fcc Ir (Fm-3m), (001) surface, 9.6 Å film | PBE | density of electronic states g(E) within roughly 0.2 eV on either side of the Fermi level: 1.001 states/eV per atom
NbZrN2 (P-6m2), (11-20) surface plane, 7.7 Å film | PBE | density of electronic states g(E) within roughly 0.2 eV on either side of the Fermi level: 0.657 states/eV per atom
MoW3Ta2 (Cmm2), (010) surface plane, 6.8 Å film | optB88-vdW | density of electronic states g(E) within roughly 0.2 eV on either side of the Fermi level: 0.891 states/eV per atom
Ti3O5 (Cmcm), (001) surface, 14.6 Å film | PBE | density of electronic states g(E) within roughly 0.2 eV on either side of the Fermi level: 0.478 states/eV per atom